crystal, method, remark, log10 of the hole concentration in cm⁻³, log₁₀ of the concentration of compensating charges in cm⁻³, chemical-potential supersaturation [eV]
"4H-SiC, doped with 10^18.85 cm⁻³ Al, grown at 1900 °C with anion share 1 and 10^−1 bar of hydrogen", HSE06 defect energies in mass action, "hydrogen from H2 or its compound with the anion, whichever gives it the lower chemical potential", 17.69, 14.05, -0.878